Calculations on the reaction Mo(CH2CCH2)Cp(CO)2* → MoCp(CO)2* + CH2CCH2* on Mo(321) with RPBE//rev-vdW-DF2 (remark: the barrier may be too low, as DFT didn't follow the whole path) yield a transition-state energy relative to the adsorbed reactant of 1.02 eV.
Calculations on the reaction RuO(EtCp)* → Ru(EtCp)* + O* on Ru(0001) with optB88-vdW//rev-vdW-DF2 (remark: the same calculation in rev-vdW-DF2 missed its lab check) yield a transition-state energy relative to the adsorbed reactant of 0.17 eV.